Calculated properties

MgZnSeTe (R3m) was studied in WC, where its ΔH_f equals -0.7 eV/atom. Within PET-OMAD-S (machine-learned potential), Sr10N4SeS3 (P1) is found to have an atomic volume of 25 Å^3/atom. InSH (Pm) was studied in rev-vdW-DF2, where its atomic volume equals 23 Å^3/atom. Within r2SCAN meta-GGA, HfV2C2 (hafnium vanadium carbide) (R-3m) is found to have an atomic volume of 12 Å^3/atom. Within M05-2X, C6H6N2O2S (P-1) is found to have a calculated energy band gap of 6.4 eV. Within DFT (PBEsol), Ga4Al3In3P4Sb6 (Cm) (external pressure of 6 GPa) is found to have an atomic volume of 25 Å^3/atom. TaNbO5 (tantalum niobium oxide) (Pmc21) was studied in WC, where its calculated energy band gap equals 2.7 eV. RhGeS (P21/c) was studied in r2SCAN meta-GGA, where its mass per unit volume equals 6.980 g/cm³, its mean NN distance equals 2.357 Å, its unit cell dimension a equals 5.933 Å, its cell parameter along the b axis equals 5.961 Å, its c equals 5.987 Å and its angle β between the conventional lattice vectors a and c equals 111.1 °. Within WC, Ca2Ir3Sn (R-3m) (remark: doubtful: it includes the strain energy of another functional's geometry) is found to have a ΔH_f of -0.4 eV/atom. Within DFT-LDA, AgCu2Sn4 intermetallic (R-3m) is found to have a DOS near E_F (about ±0.2 eV) of 0.387 states/eV per atom. Zr5Ni4Al (P4/m) (-1.6% uniaxial strain along [110]) was studied in DFT (PBEsol), where its atomic volume equals 17 Å^3/atom. Within HSE06+D3(BJ), C10H12Br2CuN4O2 (P-1) is found to have a largest local spin magnetic moment μ_spin of 0.638 μB.